DFT results

1. CaRhBi (Pnma): DFT (PBEsol) DOS within ~0.4 eV of E_F 0.601 states/eV per atom
2. La2CoCuC (P4/mmm), Ag-on-Cu substitution, 1/6 substitution: HSE06 hybrid DFT DOS within ~0.4 eV of E_F 0.425 states/eV per atom
3. Y2NBi (P4/nmm): HSEsol DOS within ~0.2 eV of E_F 0.043 states/eV per atom
4. Cs2ZnSbH (P21/m): DFT (PBEsol) ρ 4.391 g/cm³, average nearest-neighbor distance ⟨d_NN⟩ 2.489 Å, unit cell dimension a 7.661 Å, lattice constant b 4.486 Å, lattice constant c 10.60 Å, lattice angle β of the conventional cell 109.5 deg